Calculations on the (100) face of Ru2Co3 in C2/m, monoclinic (7.2-Å-thick slab) with mBEEF yield a magnetization M of 1.60 μ_B/atom. Calculations on TiV3O8 in Immm with r2SCAN yield a magnetization M of 0.25 μ_B/atom. With rVV10, we obtain for PbMn2Br6 in C2/m a magnetization M of 1.11 μ_B/atom. With r2SCAN, we obtain for IrCo4Pt in P-3m1 a magnetization M of 1.40 μ_B/atom. With r2SCAN, we obtain for Co8PdPtNi4 in Pm, monoclinic a magnetization M of 1.30 μ_B/atom. With r²SCAN+rVV10, we obtain for the (110) face of NiFe2Se4 in C2/m, monoclinic (9.9-Å-thick slab) (remark: doubtful) a magnetization M of 0.78 μ_B/atom. With PBEsol, we obtain for the (100) face of Rb2AgVSe4 in Fddd, orthorhombic (4.4-Å-thick slab) a magnetization M of 0.25 μ_B/atom. With PBEsol+U, we obtain for the (100) face of NpOSe in P4/nmm, tetragonal (3.8-Å-thick slab) a magnetization M of 1.00 μ_B/atom. With HSE06+D3(BJ), we obtain for a nanosheet of MgV2Cl6 in C2/m, monoclinic (1L nanosheet) (remark: not the ground state) a magnetization M of 0.67 μ_B/atom. Calculations on Fe2IrRh6 in C2/m, monoclinic with BEEF-vdW yield a magnetization M of 0.62 μ_B/atom. With r2SCAN, we obtain for Eu2PtCuAl4 in Pm, monoclinic a magnetization M of 1.79 μ_B/atom. Calculations on the (001) face of CsTiTe2 in C2/c, monoclinic (8.8-Å-thick slab) with r²SCAN+D3(BJ) yield a magnetization M of 0.25 μ_B/atom.